Calculated properties

Zr₃Te₂ (space group I4/mmm) by vdW-DF3-opt2 → theoretical density 7.04 g/cm³, formation energy with respect to competing phases 56 meV atom⁻¹, total DOS at the Fermi energy 0.57 per eV per atom
LaMnInO₅ (space group Pbam) by r²SCAN+U → theoretical density 6.23 g/cm³, formation energy with respect to competing phases -3 meV atom⁻¹
SrGe(BO₃)₂ (space group R3̄) by r²SCAN → theoretical density 4.26 g/cm³, formation energy with respect to competing phases 14 meV atom⁻¹, cohesive energy (E_coh) 6.10 eV per atom
Zn₄O₃Te (space group I4̄2m) by r²SCAN → theoretical density 6.09 g/cm³, formation energy with respect to competing phases 218 meV atom⁻¹, cohesive energy (E_coh) 3.21 eV per atom
benitoite-type BaSi₄O₉ by r²SCAN → theoretical density 3.80 g/cm³, formation energy with respect to competing phases 10 meV atom⁻¹, cohesive energy (E_coh) 6.38 eV per atom
CaAgSi₂ (space group Cmcm) by r²SCAN → theoretical density 4.32 g/cm³, formation energy with respect to competing phases 42 meV atom⁻¹, cohesive energy (E_coh) 3.92 eV per atom, total DOS at the Fermi energy 0.22 per eV per atom
Al₄Sb₃As (space group I4̄2m) by r²SCAN+rVV10 → theoretical density 4.15 g/cm³, formation energy with respect to competing phases 16 meV atom⁻¹, cohesive energy (E_coh) 3.62 eV per atom
spinel CoFe₂O₄ (space group Fd3̄m) by r²SCAN → theoretical density 5.29 g/cm³, formation energy with respect to competing phases 47 meV atom⁻¹, cohesive energy (E_coh) 5.15 eV per atom; vs lab value: density = 5.29 g/cm³ (spinel, X-ray density)
3R beta-CuSCN (space group R3m) by r²SCAN+rVV10 → theoretical density 3.04 g/cm³, formation energy with respect to competing phases 302 meV atom⁻¹, cohesive energy (E_coh) 4.78 eV per atom; vs lab value: CuSCN (phase not stated): density = 2843 kg/m³ (298 K)
CsAlTiO₄ (space group Imm2) by r²SCAN → theoretical density 3.50 g/cm³, formation energy with respect to competing phases 13 meV atom⁻¹, cohesive energy (E_coh) 5.96 eV per atom
In₄GeSb₂Te (space group I4̄2m) by r²SCAN+rVV10 → theoretical density 5.60 g/cm³, formation energy with respect to competing phases 6 meV atom⁻¹, cohesive energy (E_coh) 3.05 eV per atom
Hf4CN (space group Imma) by r²SCAN → theoretical density 12.91 g/cm³, formation energy with respect to competing phases 52 meV atom⁻¹, cohesive energy (E_coh) 7.34 eV per atom, total DOS at the Fermi energy 0.61 per eV per atom